Simulation summary

According to DFT (PBEsol), zinc-site cadmium in Cu₃Zn [I4/mmm] (1 out of 9) has a N(E) within ~0.4 eV of E_F of 0.286 states/eV per atom.
According to r2SCAN meta-GGA, Ca₂Au₃Ga₄Al [P4̄m2] has a N(E) within ~0.4 eV of E_F of 0.389 states/eV per atom.
At the PBEsol+DMFT level, Rh2PtNi [P4/mmm] shows a max. long-lived d moment (PM state) of 0.366 Bohr magnetons and a largest instantaneous d-electron local moment of 1.290 Bohr magnetons.
According to mBEEF, MgPbSe2 [R3m] has a calculated direct gap E_g,dir of 1.938 eV.
At the r2SCAN+D3(BJ) level, Zr₂Ta₂Se₇S [P3m1] (well-separated dopants) shows a lattice constant a of 7.239 Å, a lattice parameter c of 12.34 Å and a minimum S–S separation of 6.128 Å.
At the r2SCAN+SOC level, an YIrSi₃(100) slab [I4mm] (film 4.2 angstroms in thickness) shows a N(E) within ~0.2 eV of E_F of 0.539 states/eV per atom.
At the mTASK level, a neutral cobalt vacancy in ZrCoCu₄ [F4̄3m] (24 atoms per supercell) shows a N(E) within ~0.4 eV of E_F of 0.475 states/eV per atom, a spin polarization P close to the Fermi level of -17.77 % and a highest spin moment of any atom of 2.020 Bohr magnetons.
According to DFT (PBEsol), tantalum-site nickel in theta-tantalum nitride (1 out of 18) has a N(E) within ~0.4 eV of E_F of 0.156 states/eV per atom.
According to HSE06 hybrid DFT, InAl₇N₈ [Pm] has a calculated maximum bandgap in the neighbourhood of the Fermi energy of 3.955 eV and a calculated occupied-unoccupied gap of 3.955 eV.
According to r2SCAN meta-GGA, the (110) surface of YB₆ (yttrium hexaboride) [Pm3̄m] (film 14.4 angstroms in thickness) has an E_surf of 2.8 J m-2.
According to r2SCAN meta-GGA, ScZrFeSiGe [Cm] has a density of 5.942 g/cc, an average nearest-neighbor distance of 2.472 Å, a lattice constant a of 9.928 Å, a unit cell dimension b of 3.940 Å, a lattice parameter c of 9.555 Å and a cell angle beta (conventional cell) of 118.9 °.
According to r2SCAN+rVV10, a neutral tin vacancy (site 1 of 2) in Sn₄PtSe₁₀ [P3̄m1] (45 atoms per supercell) (remark: doubtful: the cell's symmetry or starting geometry may have kept it from a lower structure) has an average outward relaxation of the first-neighbor shell around the defect of -0.056 Å and a largest displacement magnitude among host-lattice atoms of 0.930 Å.
At the r2SCAN meta-GGA level, a Sr₂OsH₆(110) slab [Fm3̄m] (film 8.0 angstroms in thickness) shows an ionization potential of 3.8 eV.
According to HSE06 hybrid DFT, nitrogen-site hydrogen in CrNbCN [P4/mmm] (1 out of 8) (remark: doubtful: it includes the strain energy of another functional's geometry) has an energy of substitution of 1.2 eV.
According to HSE06 hybrid DFT, the (11-20) surface of CdInPSe [R3m] (4.2 Å film) has an average nearest-neighbor distance of 2.510 Å, a slab thickness between the outermost nuclei of 2.575 Å and a shortest interatomic distance of 2.463 Å.
At the HSE06 hybrid DFT level, a RbNiInCl₆(112̄0) slab [P312] (film 6.3 angstroms in thickness) shows a magnetic moment per atom of 0.2 μB per atom.